Simulation summary

Crystal  Space group  System  Functional  Remark  Result
Ag2BeGeSe4  I-4  -  r²SCAN  -  Ag RMS displacement per axis at 298 K 0.171 Å; Be RMS displacement per axis at 298 K 0.118 Å; Ge RMS displacement per axis at 298 K 0.100 Å; Se RMS displacement per axis at 298 K 0.116 Å
Ca2PtZn7  P-4m2  -  r²SCAN  -  V$_{zz}$(Pt) -4.42 ×10²¹ V/m²; EFG asymmetry (Pt) 0.00
MnRhCuAu  I-4m2  -  r²SCAN  -  Au quadrupolar coupling constant C$_{Q}$ (absolute value) 237 MHz; highest Au NQR frequency 118 MHz
SmVO$_{3}$  P2$_{1}$/c, monoclinic  -  r²SCAN+U  -  elastic modulus c$_{44}$ 98.1 GPa; elastic modulus c$_{55}$ 110 GPa; elastic modulus c$_{66}$ 87.5 GPa; elastic modulus c$_{15}$ 10.7 GPa; elastic modulus c$_{25}$ -6.0 GPa; elastic modulus c$_{35}$ 1.2 GPa
Y$_{2}$FeIrSi$_{2}$  P$\bar{4}$m2, tetragonal  -  r²SCAN with spin–orbit coupling  -  m$_{orb}$(Fe) for M ∥ b 0.049 μ_B; Fe orbital moment for magnetization along the a axis 0.049 μ_B
Sc–O glass (40 at.% Sc and 60 at.% O)  -  interstitial Cu, averaged over sites  HSE  this method failed its lab check; a learned potential made the glass  (3+/2+) defect level above the top of the valence band 0.99 eV; (3+/2+) defect level below the bottom of the conduction band 4.50 eV
CrAs$_{2}$F  P$\bar{1}$, triclinic  -  r²SCAN  -  occupation n_2p per F atom 5.6; occupied F 2p band centre relative to E$_{F}$ -6.75 eV
monoclinic AlNbO4  C2/m  interstitial Nb  r²SCAN with HSE06 band edges  -  (2+/+) defect level above the top of the valence band 3.81 eV; (2+/+) defect level below the bottom of the conduction band 1.31 eV; (+/0) defect level above the top of the valence band 4.30 eV; (+/0) defect level below the bottom of the conduction band 0.82 eV; (0/−) defect level above the top of the valence band 4.72 eV; (0/−) defect level below the bottom of the conduction band 0.39 eV
C20H18N2O2S2  P-1  -  r²SCAN+rVV10 shifted to the HSE06 gap  -  linear absorption coefficient (direct transitions, 589 nm) 10 per μm
C26H42Si2  P-1  -  r²SCAN+rVV10 shifted to the HSE06 gap  -  V$_{d}$ 6.4
CaAg6F12  P-1  -  r²SCAN  -  effective mass of holes at 14° to the b-axis 4.9 m_0; hole effective mass at 18° from the a* axis 18 m_0; hole eff. mass (3° from ab-plane normal) 46 m_0
Ca(HSeO$_{3}$)$_{2}$·H$_{2}$O  P$\bar{1}$, triclinic  at 300 kelvin  r²SCAN  -  lattice thermal conductivity along the c axis 2.2 W/(m·K)